Computed values

| compound | system | theory | mean Bader charge of Sc [e] | mean Bader charge of Hf [e] | mean Bader charge of W [e] | mean Bader charge of O [e] |
|---|---|---|---|---|---|---|
| scandium- and tungsten-codoped HfO<sub>2</sub>, space group Pbcn (No. 60), cation-site fractions 12.5% Sc and 6.25% W | relaxed lattice parameters and positions (zero stress), one Hf<sub>26</sub>Sc<sub>4</sub>W<sub>2</sub>O<sub>64</sub> SQS, no configurational averaging | r2SCAN+rVV10 | 2.14 | 2.73 | 3.15 | -1.34 |